* orthorhombic Eu₂CdAs₂ (Cmc2₁): HSE06 calculated lowest direct bandgap 0.76 eV